Calculated properties

When PZT 50/50 (Pb2ZrTiO6) (Cm) is calculated with MACE-MPA-0+D3(BJ) (machine-learned potential), the VRH shear modulus G is 33.39 GPa, the Young's modulus (Voigt–Reuss–Hill average) is 91.00 GPa, the Poisson's ratio (Voigt–Reuss–Hill average) is 0.363, the longitudinal wave speed c_L in a polycrystal is 4.485 km s⁻¹, the transverse sound velocity v_t of the polycrystalline aggregate is 2.081 km s⁻¹ and the Debye temperature (elastic) is 289.6 K. Experiment gives PbZr0.5Ti0.5O3 (alloy) a shear modulus of 30 GPa (ceramic, sample possibly porous). When In2AlP2As (P3m1) is calculated with MS2, the average electron effective mass is 0.10 mₑ.